one N2 molecule on free-standing graphene with a divacancy (at the transition state for passing through) was studied in RPBE-D3(0) on r2SCAN+rVV10 geometries (remark: bonds of the sheet break open; the gas bonds to the opening on its way, and may stay there; the molecule splits and forms again on the way; the molecule can also react with the sheet), where its magnitude of the strongest oppositely oriented atomic moment, PAW-sphere integration equals 0.38 μB and its maximum local moment magnitude, PAW-sphere integrated equals 0.39 μB.